Q: What does r2SCAN+D3(BJ)-ATM give for H_i[0] in strontium hafnium oxide in #62 (40-atom cell, from the pure elements) (remark: doubtful: it includes the strain energy of another functional's geometry)?
A: The energy of formation is 3.25 eV.

Task: estimate the PBE result for V_O[0] (site 3 of 4) in GeSi3O8 in #5 (24-atom cell, from the pure elements) (remark: doubtful: it includes the strain energy of another functional's geometry).
Answer: energy of formation 4.91 eV

Q: What does SevenNet-l3i5 (machine-learned potential) give for Cu_i[0] in HfPtSe4 in #164 (24-atom cell, from the pure elements) (remark: doubtful: it includes the strain energy of another functional's geometry)?
A: The energy of formation is 0.34 eV.

Q: What does PBE give for V_Hf[0] (site 1 of 2) in Hf4WC5 in #166 (30-atom cell, from the pure elements) (remark: doubtful: it includes the strain energy of another functional's geometry)?
A: The energy of formation is 7.22 eV.

Q: What does PBE give for H_i[0] in Pb2TiNbO6 in #123 (30-atom cell, from the pure elements) (remark: doubtful: it includes the strain energy of another functional's geometry)?
A: The energy of formation is 1.38 eV.

Q: What does rev-vdW-DF2 give for F_i[0] in WMoSeTe3 in #156 (24-atom cell, from the pure elements)?
A: The energy of formation is -0.80 eV.

Task: estimate the BLYP result for V_Y[0] in β-YDS (33-atom cell, from the pure elements) (remark: doubtful: it includes the strain energy of another functional's geometry).
Answer: energy of formation 14.62 eV

Q: What does r2SCAN give for V_Sb[0] (site 1 of 3) in BiSb3Se3Te3 in #8 (30-atom cell, from the pure elements) (remark: doubtful: it includes the strain energy of another functional's geometry)?
A: The energy of formation is 1.68 eV.